Relaxed structures from a DFT study of the gas-phase ligand exchange SiH3N(CH3)2 + Ga(CH3)3 → SiH2(CH3)(N(CH3)2) + GaH(CH3)2

They can include metastable forms and fragments. Learned potentials proposed many of the starting structures.

The products' complex (5 C, 1 Ga, 18 H, 1 N and 1 Si atoms, singlet), relaxed in ωB97X-D3(BJ):
26
pbc="F F F"
C -0.891 -0.013 1.525
H -1.504 -0.825 1.113
H -1.534 0.661 2.118
H -0.138 -0.462 2.191
N -0.217 0.715 0.435
C 0.565 1.843 0.979
H -0.095 2.604 1.433
H 1.15 2.308 0.174
H 1.263 1.477 1.745
Si -1.365 1.314 -0.797
H -0.615 2.25 -1.662
H 1.092 0.119 -1.991
H -2.386 2.089 -0.031
Ga 1.146 -0.621 -0.578
C -2.188 -0.051 -1.744
H -2.947 0.395 -2.407
H -1.463 -0.599 -2.36
H -2.7 -0.763 -1.08
C 0.254 -2.396 -0.44
H 0.238 -2.764 0.6
H -0.776 -2.426 -0.827
H 0.836 -3.128 -1.026
C 2.808 -0.44 0.498
H 3.542 -1.182 0.142
H 3.285 0.55 0.422
H 2.637 -0.656 1.567
